Simulation summary

HISS run on 2Si+1Al-backed N dangling-bond trap near Si3N4 on polar-face Al0.25Ga0.75N, 1.2 Å into the amorphous Si3N4 from interface 1, the metal face, (0001), of Al0.25Ga0.75N against Si3N4, total charge 0, reaction: N-H → bare N + H on a nearby anion (remark: one path at one site in one model; not checked against measurements) finished: energy barrier from the initial state to the transition state = 1.03 eV, reverse energy barrier = 1.02 eV, energy change of the reaction (products minus reactants) = 0.01 eV
PBEsol on HSE06 geometries run on wurtzite GaN [P63mc], Re on Ga's site, charge +3, spin 1/2, about Cs symmetry, nucleus: N with 1 Re at 1.88 Å and 3 Ga at 2.08 to 2.09 Å, 1.88 Å from the atom with the most spin finished: a_iso(¹⁴N) = -0.93 MHz, ¹⁴N anisotropic hyperfine constant b (A∥ = a + 2b) = 3.58 MHz, ¹⁴N nuclear quadrupole coupling constant = -0.59 MHz, Voronoi spin population of the atom = 0.070 electrons
rev-vdW-DF2//r2SCAN+rVV10 run on monolayer MoS2, with one top S in 16 missing, reaction ZnEt2 → ZnEt* + Et* (dissociative adsorption), 1.40 nm² cell (remark: not checked against measurements; a structure isn't fully relaxed) finished: reaction energy ΔE, separated reactants → product = 0.64 eV
r2SCAN+rVV10 run on uncovered (0001) face of cobalt, band of the Co-Mo stretch of Mo bonded to two Cl, four Co and O (mixed with the motion of the slab's own bonds; symmetric Co-O stretch of O bonded to two Co and Mo; one mode per cell) at the reacting site after the step MoO2Cl2 → MoOCl2* + O*, lateral cell size 0.8 nm² (remark: such values missed their lab check in r2SCAN+rVV10; the product may have lower forms; less sure, as it couples to atoms that were held) finished: harmonic frequency = 305 cm^-1
r2SCAN ΔSCF on r2SCAN+rVV10 geometries run on α-cristobalite SiO2(101) surface with 4.9 single silanol groups per nm², C atom (in C12H30HfN3; bonded to 3 H and C; one of 6 alike) of the adsorbed product of the step O-H* + Hf(NEt2)4 → O-Hf(NEt2)3* + HNEt2, at a coverage of 0.61/nm² (remark: not checked against measurements; the product may have lower forms) finished: core-level C 1s binding-energy shift (relative to C bonded to 3 H and C in gaseous Hf(NEt2)4) = -0.17 eV
HSE run on diamond cubic Si [Fd-3m], interstitial Ti, charge 0, spin 1, about C3v symmetry (remark: the ground state is unsure) finished: net unpaired spin on all silicon atoms combined = 0.71 electrons, net unpaired spin on all titanium atoms combined = 1.29 electrons
HSE06-D3(BJ)//r2SCAN+rVV10 run on diamond(110) that is otherwise H-covered, reaction SiH3* → SiH2* + H* (decomposition of an adsorbed fragment; the group's H moves to a surface C atom that is bonded to its site) at two bonded surface atoms (C-SiH3 and bare C), periodic cell with a 1.07 nm² cross section (remark: its k-points omit Γ, so the gap may be too wide; the reference surface relaxed to a lower form) finished: theoretical energy gap of the unreacted thin slab including surface states = 2.94 eV, vacuum-referenced highest occupied level of the unreacted slab = -4.35 eV, vacuum-referenced LUMO level of the slab prior to the reaction = -1.41 eV, theoretical thin-slab band gap including surface states at the transition state = 2.17 eV, theoretical gap between the highest occupied and lowest unoccupied levels of the thin slab bearing the adsorbed products (surface states included) = 2.65 eV
DD-PBE0 on HSE06 geometries run on monoclinic zirconia [P2_1/c], vacancy–Al defect pair (V(O)–Al(Zr)), charge 0, spin 1/2, on the O site with 3 Zr at a mean 2.09 Å, about C1 symmetry, nucleus: O with 3 Zr at 2.05 to 2.15 Å, 4.55 Å from the atom with the most spin finished: ¹⁷O isotropic hyperfine coupling constant = -6.01 MHz, electron–nuclear dipolar coupling constant T for ¹⁷O (A∥ = A_iso + 2T) = -3.55 MHz, oxygen-17 quadrupole coupling constant (QCC) = 1.86 MHz, Voronoi spin population of the atom = 0.048 electrons